First-principles data

Crystal	Symmetry	Case	Method	Remark	Result
ordered NbW0.5Mo0.5S4	P-6m2	Sb_S defect (site 1 of 4), on 1 of 24 sublattice sites	PBE	-	density of states N(E) averaged over approximately E_F ± 0.4 eV 0.377 states/eV per atom
Y2Pt2BiSb	R3m	-	PBE	without LO-TO splitting	top zone-centre optical mode 184 cm⁻¹